RPBE//rev-vdW-DF2 predicts that the reaction Zn(C2H5)(hfac)* → Zn(hfac)* + C2H5* on Ir(111) (hfac: hexafluoroacetylacetonate) (remark: the reactant is unbound in this method, so this means little) has a transition-state energy relative to the adsorbed reactant of 0.12 eV. r²SCAN gives Hf on Si's site next to P on Si's site in alpha-quartz SiO2 (space group P3221) (charge +1, atom: P with 4 O at 1.51 to 1.54 Å, part of the defect) a ground-state Bader charge of P of 3.81 e.